First-principles data

crystal  case  functional  remark  reaction energy of the ligand's uptake [eV]
GaF3(01-12) at its fivefold site  reaction GaBr2* + F* + SiBr4(g) → GaBr3* + SiFBr3(g) at a top Ga atom (originally bonded to 5 F), 2.01 nm² surface cell  r2SCAN+rVV10  not checked against measurements; a state may be metastable  0.35
β-ZrF4(100) with one additional formula unit of ZrF4  reaction Zr* + N2H4(g) → Zr(N2H4)* at the added Zr atom (originally bonded to 6 F), 1.54 nm² surface cell  RPBE//r2SCAN+rVV10  not checked against measurements  -1.00